First-principles data

| Compound | Space group | Case | Method | Remark | Result |
|---|---|---|---|---|---|
| (110)-oriented LiPt2Al surface | No. 225 | - | r²SCAN | - | E_vac − E_F 4.48 eV |
| Cd-doped GaAs (10^17.3 cm⁻³) grown at 600 °C with an anion share of 0 | - | - | VASP (PBEsol with hybrid band edges) | - | log₁₀(p/cm⁻³) 17.26; E_A − E_V 0.0272 eV; dopant supersaturation 0.0643 eV |
| BaSrZr2O6 | No. 225 | - | diffusion Monte Carlo on cohesion (with LDA's fixed nodes) | - | diffusion Monte Carlo cohesive energy 6.73 eV per atom |
| PrPt | Cmcm | - | GGA-PBEsol | 4f moments left out | net magnetic moment μ 0.00 μ_B/atom |
| NaVO2(OH)2 | No. 43 | - | r²SCAN | - | mean atomic volume 11.0 Å³ per atom |
| Ni3Ag2Ge | P-1 | - | r²SCAN | - | net magnetic moment μ 0.00 μ_B/atom |
| BP, doped with 10^18 cm⁻³ Be, grown at 1100 °C with anion share 1 | - | - | VASP (PBEsol) | in holes, at the solubility limit | log₁₀(doping limit/cm⁻³) 18.55 |
| LaIrZn | Pnma | - | r²SCAN | - | theoretical band gap 0.00 eV |
| CsIr2Si2 | No. 70 | - | r²SCAN | - | net magnetic moment μ 0.00 μ_B/atom |
| (001)-oriented LiScC surface | No. 129 | - | r²SCAN | - | surface formation energy 0.65 J/m2 |
| Ti3Ge | No. 82 | - | r²SCAN | - | mean atomic volume 16.7 Å³ per atom |
| Cu4Hg2Cd5S9 | No. 5 | element: Cu, temperature: 600, vacancies: 0 | PET-MAD corrected by r2SCAN, by classical dynamics | - | E_a for Cu diffusion (perfect lattice, DFT-corrected MLIP-MD) 0.19 eV |
| K-doped SnO (10^17 cm⁻³) grown at 400 °C with an anion share of 1 | - | - | VASP (PBEsol with hybrid band edges) | - | log₁₀(p/cm⁻³) 17.00; E_A − E_V 0.0606 eV; dopant supersaturation -0.0230 eV |
| WSe2 with 30% WS2, doped with 10^20.62 cm⁻³ Nb, grown at 820 °C with anion share 0.7 | - | - | HSE06 defect energies with mass action | - | log₁₀(p/cm⁻³) 20.62; dopant supersaturation -0.0401 eV |
| CsPt5GaBi2 | No. 123 | - | r2SCAN+rVV10 | - | net magnetic moment μ 0.00 μ_B/atom |
| LaTc3B2 | P6/mmm | - | GGA-PBE | - | net magnetic moment μ 0.00 μ_B/atom |
| (001)-oriented LaIrSi surface | No. 129 | - | r²SCAN | - | surface formation energy 0.40 J/m2 |
| HCC–Si–CH2–Si–OH dimers at −1% strain | - | - | GGA-PBE | - | E_strain + E_steric 0.51 eV per dimer; ionisation energy I 3.50 eV |
| BaLa2Au3Ge3 | No. 187 | - | GGA-PBE | - | net magnetic moment μ 0.00 μ_B/atom |
| Li3LaBi2 | No. 164 | - | HSE | - | theoretical band gap 0.33 eV |
| (100)-oriented B19 WIr surface | No. 51 | - | r²SCAN | - | E_vac − E_F 4.99 eV |
| (001)-oriented K2Ba2Ta3O10 surface | No. 139 | - | r²SCAN | - | surface formation energy 0.40 J/m2 |
| (0001)-oriented CsTa3Se6 surface | No. 162 | - | GGA-PBE | - | E_vac − E_F 1.53 eV |
| YAgO2 | No. 166 | - | r²SCAN | - | mean atomic volume 16.5 Å³ per atom |